Calculations on MgPd₈In₂ (#12) with r²SCAN yield a L* of 81, a CIE a* of 1, a color parameter b* of 4 and a C* value in CIELAB color space of 4.
With r²SCAN, we obtain for Sc₆RuGe₂ (#189) a L* of 73, a CIE a* of -3, a color parameter b* of -3 and a C* value in CIELAB color space of 4.
Calculations on Sc6FeCo (I4/mmm) with r²SCAN yield a L* of 73, a CIE a* of -1, a color parameter b* of -3 and a C* value in CIELAB color space of 4.
Calculations on CrMnAl₂ (#99) with r²SCAN yield a L* of 77, a CIE a* of 1, a color parameter b* of 1 and a C* value in CIELAB color space of 2.
With r²SCAN, we obtain for 9R Na (#166) a L* of 98, a CIE a* of 0.00, a color parameter b* of 1 and a C* value in CIELAB color space of 1.
Calculations on TiNb₂Ga₄ (#139) with r²SCAN yield a L* of 77, a CIE a* of 2, a color parameter b* of 1 and a C* value in CIELAB color space of 2.
Calculations on SrPtAs2 (P2/m) with r²SCAN yield a L* of 71, a CIE a* of 2, a color parameter b* of 4 and a C* value in CIELAB color space of 4.
With r²SCAN, we obtain for MgZrPd6 (P4/mmm) a L* of 83, a CIE a* of -4, a color parameter b* of -3 and a C* value in CIELAB color space of 4.
With r²SCAN, we obtain for Y2Ni3IrGa4 (P-4m2) a L* of 79, a CIE a* of 1, a color parameter b* of 5 and a C* value in CIELAB color space of 5.
With r²SCAN, we obtain for LiIrAl₂ (#225) a L* of 74, a CIE a* of 23, a color parameter b* of 8 and a C* value in CIELAB color space of 24.
Calculations on ScZrIr6 (P4/mmm) with r²SCAN yield a L* of 81, a CIE a* of -1, a color parameter b* of 10 and a C* value in CIELAB color space of 10.
Calculations on Sc4Ni2Sn5 (P2/m) with r²SCAN yield a L* of 81, a CIE a* of 2, a color parameter b* of 3 and a C* value in CIELAB color space of 4.
Calculations on RhCu5 (C2/m) with r²SCAN yield a L* of 84, a CIE a* of 1, a color parameter b* of 3 and a C* value in CIELAB color space of 3.
Calculations on La₂NiZnC (#123) with r²SCAN yield a L* of 81, a CIE a* of -5, a color parameter b* of 6 and a C* value in CIELAB color space of 8.
With r²SCAN, we obtain for LaPdPt (#74) a L* of 77, a CIE a* of 4, a color parameter b* of 0.00 and a C* value in CIELAB color space of 4.
With r²SCAN, we obtain for ScSbSe (#129) a L* of 70, a CIE a* of -4, a color parameter b* of 6 and a C* value in CIELAB color space of 7.